Task: estimate the r2SCAN result for TaTiNb₄Mo₆ [Cmmm, no. 65] (1/1 superlattice).
Answer: theoretical band gap 0.0 eV

Q: What does PBEsol give for In₂Ga₂P₂AsSb [P4̄, no. 81] (2/2 superlattice) (remark: doubtful: the gap is so narrow that the bands may be inverted)?
A: The electron effective mass is 0.02 electron masses.

Q: What does HSE06@PBE give for Ga₄P₂SbAs [Cm, no. 8] (1/1 superlattice)?
A: The theoretical band gap is 0.8 eV.

Q: What does PBEsol give for CoPdB₂ [P2₁/c, no. 14] (2/2 superlattice)?
A: The mean distance from Co to its 7 nearest neighbours is 2.183 Å and the mean distance from Pd to its 7 nearest neighbours is 2.267 Å.

Q: What does HSE06 give for CaZnBiH [P3m1, no. 156]?
A: The density is 6.249 g/cm³, the mean distance to the nearest neighbour is 2.164 Å, the lattice constant a is 4.441 Å, the lattice constant c is 4.909 Å and the mean distance from Ca to its 3 nearest neighbours is 2.571 Å.

Q: What does r2SCAN give for SnPbSb₂O₄ICl [Cm, no. 8] (2/2 superlattice)?
A: The electron effective mass is 0.47 electron masses.

Q: What does PBEsol give for Cs₂BiSbS₄ [P3m1, no. 156] (3/3 superlattice)?
A: The volume is 29 Å³ per atom.

Q: What does SevenNet-0 (machine-learned potential) give for LaPdGa2Ge [Imm2]?
A: The formation energy is -0.7 eV per atom.

Q: What does HSE06 give for BaAg₂ZnSi [Imm2, no. 44]?
A: The theoretical band gap is 0.0 eV.

Q: What does r2SCAN give for La₂C₂N₄BrCl [P1̄, no. 2] (2/2 superlattice)?
A: The formation energy is -1.5 eV per atom.

Q: What does PET-MAD-S 1.6 (machine-learned potential) give for TaTiRu₂ [Pccm, no. 49] (2/2 superlattice)?
A: The volume is 15 Å³ per atom.

Q: What does HSE06 give for Li₃AgH₄Se₂S₂ [P2, no. 3] (2/2 superlattice)?
A: The theoretical band gap is 3.6 eV.